DFT results

Calculations on SrCa3Al6O12 (R3m) with r²SCAN yield a mean linear thermal expansion coefficient at room temperature within the full quasi-harmonic approximation (r2SCAN) of 4.3 ppm/K and a percentage of the positive CTE contribution offset by negative-Grüneisen modes at room temperature (r2SCAN) of 25 %.

Calculations on cubic Mn4Co4SbAs3 (#215) with r²SCAN yield a mean linear thermal expansion coefficient at room temperature within the full quasi-harmonic approximation (r2SCAN) of 13.8 ppm/K, a percentage of the positive CTE contribution offset by negative-Grüneisen modes at room temperature (r2SCAN) of 0.00 % and an estimated high-temperature thermal pressure coefficient (r2SCAN) of 4.51 MPa/K.

With r²SCAN, we obtain for cubic Sr6Mg23Zn (#225) a mean linear thermal expansion coefficient at room temperature within the full quasi-harmonic approximation (r2SCAN) of 21.0 ppm/K, a percentage of the positive CTE contribution offset by negative-Grüneisen modes at room temperature (r2SCAN) of 4 % and an isochoric thermal pressure coefficient with all vibrational modes fully excited (r2SCAN) of 1.78 MPa/K.

With r²SCAN, we obtain for zircon-type LuVO4 (I41/amd) a mean linear thermal expansion coefficient at room temperature within the full quasi-harmonic approximation (r2SCAN) of 3.9 ppm/K, a percentage of the positive CTE contribution offset by negative-Grüneisen modes at room temperature (r2SCAN) of 24 % and a r2SCAN-calculated strength of the thermoelastic relaxation at room temperature of 2.33 parts per thousand. In experiments on it, the linear thermal expansion coefficient is 6.34 10⁻⁶/K (zircon, 298 to 1273 K, average over axes, high-temperature XRD).

Calculations on tetragonal FeAl2N3 (#119) with r²SCAN yield a mean linear thermal expansion coefficient at room temperature within the full quasi-harmonic approximation (r2SCAN) of 3.1 ppm/K, a percentage of the positive CTE contribution offset by negative-Grüneisen modes at room temperature (r2SCAN) of 5 % and a r2SCAN-calculated κph/CLTE at room temperature of 40.41 MW/m.

With r²SCAN, we obtain for tetragonal ZnO (zinc monoxide) (#136) a mean linear thermal expansion coefficient at room temperature within the full quasi-harmonic approximation (r2SCAN) of 3.4 ppm/K and a percentage of the positive CTE contribution offset by negative-Grüneisen modes at room temperature (r2SCAN) of 40 %. Measurements on ZnO (zincite, P63mc) find a linear thermal expansion coefficient of 4 10⁻⁶/K.

With r²SCAN, we obtain for tetragonal Be2GeO4 (#122) a mean linear thermal expansion coefficient at room temperature within the full quasi-harmonic approximation (r2SCAN) of 4.1 ppm/K, a percentage of the positive CTE contribution offset by negative-Grüneisen modes at room temperature (r2SCAN) of 2 % and a r2SCAN-calculated κph/CLTE at room temperature of 12.43 MW/m.

Calculations on rhombohedral Li4ZnGa2 (#160) with r²SCAN yield a mean linear thermal expansion coefficient at room temperature within the full quasi-harmonic approximation (r2SCAN) of 34.3 ppm/K, a percentage of the positive CTE contribution offset by negative-Grüneisen modes at room temperature (r2SCAN) of 0.00 % and an E·⟨αL⟩² (⟨αL⟩ from r2SCAN at room temperature) of 76.9 J/(m³ K²).

Calculations on frankdicksonite (barium difluoride) with r²SCAN yield a mean linear thermal expansion coefficient at room temperature within the full quasi-harmonic approximation (r2SCAN) of 19.9 ppm/K and a percentage of the positive CTE contribution offset by negative-Grüneisen modes at room temperature (r2SCAN) of 0.00 %.

Calculations on spinel MgRh2O4 (#227) with r²SCAN yield a mean linear thermal expansion coefficient at room temperature within the full quasi-harmonic approximation (r2SCAN) of 4.6 ppm/K, a percentage of the positive CTE contribution offset by negative-Grüneisen modes at room temperature (r2SCAN) of 7 % and a r2SCAN-calculated κph/CLTE at room temperature of 12.31 MW/m.

Calculations on orthorhombic MnNiAl2 (#51) with r²SCAN yield a mean linear thermal expansion coefficient at room temperature within the full quasi-harmonic approximation (r2SCAN) of 13.0 ppm/K and a percentage of the positive CTE contribution offset by negative-Grüneisen modes at room temperature (r2SCAN) of 0.00 %.

Calculations on rhombohedral KErO2 (#166) with r²SCAN yield a mean linear thermal expansion coefficient at room temperature within the full quasi-harmonic approximation (r2SCAN) of 13.1 ppm/K, a percentage of the positive CTE contribution offset by negative-Grüneisen modes at room temperature (r2SCAN) of 0.00 % and a mean linear CTE mismatch with 17 × 10⁻⁶/K at room temperature (r2SCAN) of 4.7 ppm/K.

Calculations on tetragonal Cu4Mn13Al11Te32 (#81) with r2SCAN+rVV10 yield a mean linear thermal expansion coefficient at room temperature within the full quasi-harmonic approximation (r2SCAN) of 5.8 ppm/K and a proportion of the positive part of the thermal expansion coefficient α at room temperature cancelled by phonons with Grüneisen parameter γ < 0, from r2SCAN with van der Waals corrections of 35 %.

Calculations on monoclinic LaTaO4 (lanthanum orthotantalate) (#15) with r²SCAN yield a mean linear thermal expansion coefficient at room temperature within the full quasi-harmonic approximation (r2SCAN) of 11.3 ppm/K, a percentage of the positive CTE contribution offset by negative-Grüneisen modes at room temperature (r2SCAN) of 0.00 %, a lowest linear thermal expansion coefficient in any direction at room temperature (r2SCAN) of -8.0 ppm/K, a r2SCAN linear thermal expansion coefficient (LTEC) along the direction of maximum expansion at room temperature of 21.5 ppm/K and a minimum axial CTE at room temperature (r2SCAN) of -8.0 ppm/K. Measurements on LaTaO4 (layered perovskite) find a linear thermal expansion coefficient of 5.33 10⁻⁶/K (dilatometry).

Calculations on cubic VCrAl2 (#225) with r²SCAN yield a mean linear thermal expansion coefficient at room temperature within the full quasi-harmonic approximation (r2SCAN) of 12.0 ppm/K and a percentage of the positive CTE contribution offset by negative-Grüneisen modes at room temperature (r2SCAN) of 0.00 %.

Calculations on hexagonal ScNb3O6 (#182) with r²SCAN yield a mean linear thermal expansion coefficient at room temperature within the full quasi-harmonic approximation (r2SCAN) of 6.0 ppm/K, a percentage of the positive CTE contribution offset by negative-Grüneisen modes at room temperature (r2SCAN) of 0.00 % and a r2SCAN-calculated κph/CLTE at room temperature of 4.41 MW/m.